First-principles data

We ran DFT (PBEsol) on the band of the Mo-O stretch of O bonded to Mo (the lower in wavenumber of 2 such; one mode per cell) at the reacting site after the step O-SiMe3* + MoO2Cl2 → O-MoO2Cl* + SiMe3Cl (earlier: SiMe3(NMe2) binds at O-H and loses NMe2 as HNMe2) on α-cristobalite SiO2(101) surface with 4.9 single silanol groups per nm² (1.6 nm² per periodic cell) (remark: the product may have lower forms) and found that its average length of the bonds undergoing the stretching vibration is 1.702 Å. When the band of the Si-N stretch of NH bonded to Hf and Si (one mode per cell) at the reacting site after the step N-H* + Hf(NMe2)4 → N-Hf(NMe2)3* + HNMe2 on amorphous Si3N4 with 4.3 NH2 and 4.3 NH per nm² (1.2 nm² cell) is calculated with r2SCAN+rVV10 (remark: one small patch, and a learned potential made the glass; the product may have lower forms), the average length of the bonds undergoing the stretching vibration is 1.710 Å, the longitudinal interatomic force constant (Cartesian IFC) of the bond is 19.6 eV/Å² and the contribution of the assigned motion to the band is 68 %. When the band of the O-H stretch of OH bonded to two Hf (one mode per cell) at the reacting site after the step O-H* + O-MoO2Cl* → (O)2MoO2* + HCl (earlier: MoO2Cl2 binds at O-H and loses Cl as HCl) on hydroxylated m-HfO2(-111) surface (OH coverage: 2.3 nm⁻² terminal, 2.3 nm⁻² bridging) (1.3 nm² per periodic cell) is calculated with r2SCAN+rVV10 (remark: other bonds also changed, which the equation doesn't show; the product may have lower forms), the average length of the bonds undergoing the stretching vibration is 0.960 Å and the longitudinal interatomic force constant (Cartesian IFC) of the bond is 50.5 eV/Å².